Compound; Symmetry; Method; Quadrupole coupling size (Cl) [MHz]; Highest NQR line (Cl) [MHz]
CsMnICl₂; R3̄m; r²SCAN+U+rVV10; 11.4; 6.25